First-principles data

| Compound | Space group | Case | expt. | Theory | Remark | Work function [eV] |
|---|---|---|---|---|---|---|
| Ag1 Ni2 Sn1 | Ama2 | (100) slab, 8.8 Å thick layer | - | WC | - | 4.56 |
| Bi1 In1 S2 | - | (100)-oriented slab, ≈12-Å-thick layer with the outermost S substituted by Se, indices in the ordered crystal's lattice basis | - | DFT-HSE06 | doubtful | 4.51 |
| SrSc4Zn5 | P4/mmm | (110) surface, 7.2 Å film | - | DFT-r2SCAN | - | 3.58 |
| Cl2 Cu1 F1 K1 | I4/mcm | (100) slab, 10.5 Å thick layer | - | DFT (LDA) | - | 6.83 |
| Al1 Au2 Ca1 | Pnma | (100) slab, 7.5 Å thick layer | - | r²SCAN+SOC | - | 4.23 |
| Cr1 N4 Ti2 Zr1 | R3m | (11-20) slab, 7.6 Å thick layer | - | DFT-PBEsol | - | 3.26 |
| In1 Ni2 Y1 | R-3m | (11-20) slab, 4.4 Å thick layer | - | DFT-r2SCAN | - | 3.00 |
| elemental chromium | Pm-3n | (001) slab, 10.7 Å thick layer | Cr (α, bcc, Im-3m): work function = 4.5 eV | DFT (LDA) | - | 5.09 |
| Ag1 In2 Sc3 | P-3m1 | (10-10) slab, 8.5 Å thick layer | - | DFT (LDA) | - | 3.43 |
| Y6GaSn2 | P-62m | (10-10) surface, 14.2 Å film | - | DFT-PBEsol | - | 3.13 |
| Cu1 Ga1 Y2 | - | (110)-oriented slab, thickness ~7 Å, Au replacing the outermost Ga atoms | - | DFT-PBEsol | - | 3.41 |
| Ir1 Ni4 | - | (100)-oriented slab, ~8 Å slab cut parallel to the {310} planes of the cubic parent structure | - | DFT-PBEsol | - | 4.98 |
| Au6 Cu7 | R-3m | (10-11) slab, 12.6 Å thick layer | - | r²SCAN+SOC | - | 4.75 |
| Y2Cu2O5 | C2/m | (100) surface, 5.7 Å film | - | DFT-HSE06 | doubtful | 4.98 |
| Pd2 Si2 Zr1 | Cmc2_1 | (010) slab, 22.4 Å thick layer | - | DFT-HSE06 | - | 4.28 |
| Ag2 In3 | C2/m | (100) slab, 9.0 Å thick layer | - | DFT-r2SCAN | - | 4.21 |